Simulation summary

When Ni4YSi in Cmmm is calculated with r2SCAN meta-GGA, the average net Bader charge per Y atom is 1.73 e, the average net Bader charge per Ni atom is -0.45 e and the average net Bader charge per Si atom is 0.06 e.
When IrBa4 in Cmmm is calculated with r²SCAN+rVV10, the average net Bader charge per Ba atom is 0.53 e and the average net Bader charge per Ir atom is -2.11 e.
When cementite-type Cr3C is calculated with r2SCAN meta-GGA, the average net Bader charge per Cr atom is 0.55 e and the average net Bader charge per C atom is -1.66 e.
When VMnMg14O16 in P4/mmm is calculated with r²SCAN+U, the average net Bader charge per Mg atom is 1.74 e, the average net Bader charge per Mn atom is 1.46 e, the average net Bader charge per V atom is 1.45 e and the average net Bader charge per O atom is -1.71 e.
We ran r2SCAN meta-GGA on Ga4CuLa5 in P4/mmm and found that its average net Bader charge per La atom is 1.20 e, its average net Bader charge per Cu atom is -1.13 e and its average net Bader charge per Ga atom is -1.21 e.
We ran r2SCAN meta-GGA on Sn2Ni2VSc in Pmn2_1 and found that its average net Bader charge per Sc atom is 1.53 e, its average net Bader charge per V atom is 1.08 e, its average net Bader charge per Ni atom is -1.06 e and its average net Bader charge per Sn atom is -0.24 e.
We ran r2SCAN meta-GGA on La2O2(CO3) in Cmcm and found that its average net Bader charge per La atom is 2.18 e, its average net Bader charge per C atom is 2.36 e and its average net Bader charge per O atom is -1.35 e.
We ran r²SCAN+rVV10 on TiFeTe2 in Pmna and found that its average net Bader charge per Fe atom is 0.15 e, its average net Bader charge per Ti atom is 1.32 e and its average net Bader charge per Te atom is -0.74 e.
We ran r2SCAN meta-GGA on Gd2Pb2O7 in Fd-3m and found that its average net Bader charge per Pb atom is 2.14 e, its average net Bader charge per Gd atom is 2.22 e and its average net Bader charge per O atom is -1.25 e.
When CuAgBa4O6 in Cmcm is calculated with r²SCAN+U, the average net Bader charge per Ag atom is 0.47 e, the average net Bader charge per Ba atom is 1.51 e, the average net Bader charge per Cu atom is 1.06 e and the average net Bader charge per O atom is -1.26 e.
When Pt6Ba2BP in R-3m is calculated with r2SCAN meta-GGA, the average net Bader charge per Ba atom is 1.33 e, the average net Bader charge per Pt atom is -0.47 e, the average net Bader charge per B atom is 0.14 e and the average net Bader charge per P atom is -0.01 e.
We ran r2SCAN meta-GGA on NiFr2H6 in Fm-3m and found that its average net Bader charge per Fr atom is 0.83 e, its average net Bader charge per Ni atom is 0.41 e and its average net Bader charge per H atom is -0.35 e.